First-principles data

- H2CoO2 (P-3m1): DFT-LDA magnetization M 0.6 μB per atom